- GaAs (F-43m) at a substitutional Pb doping level of 3.4×10²⁰ cm⁻³ (Ga-site dopant fraction x = 1.56%), periodic neutral impurities, r2SCAN lattice of the undoped host, spin-orbit coupling neglected: LAK on r2SCAN geometries (remark: not checked against measurements; its carriers are neither clearly free nor bound) calculated mean energy of the majority-spin impurity band in the gap (above the valence band edge) 1.26 eV, calculated bottom of the majority-spin impurity band in the gap (above the valence band edge) 0.90 eV, calculated top of the majority-spin impurity band in the gap (above the valence band edge) 1.35 eV, filling of the majority-spin impurity band in the gap 94 %, share on Pb of the majority-spin impurity band in the gap 27 %, share on Pb's neighbors of the majority-spin impurity band in the gap 46 %
- 2H-MoTe2 (P63/mmc) with Tc on 4.17% of the Mo sites (5.4×10²⁰ cm⁻³), bulk layered crystal, periodic array of neutral dopants, at the undoped r2SCAN+rVV10 lattice, site symmetry mm2, no spin-orbit coupling: r2SCAN on r2SCAN+rVV10 geometries (remark: not checked against measurements; another form is close in energy, and other methods may prefer it) calculated mean energy of the majority-spin impurity band in the gap (above the valence band edge) 0.46 eV, calculated bottom of the majority-spin impurity band in the gap (above the valence band edge) 0.33 eV, calculated top of the majority-spin impurity band in the gap (above the valence band edge) 0.52 eV, filling of the majority-spin impurity band in the gap 100 %, share on Tc of the majority-spin impurity band in the gap 23 %, share on Tc's neighbors of the majority-spin impurity band in the gap 13 %